First-principles data

With DFT-r2SCAN, we obtain for a (101) slab of orthorhombic CoGe (cobalt monogermanide) (space group Pnma, orthorhombic) (top layer Ge, then Ge and 2 Co, from the bulk band edges) an electron affinity χ of 4.76 eV.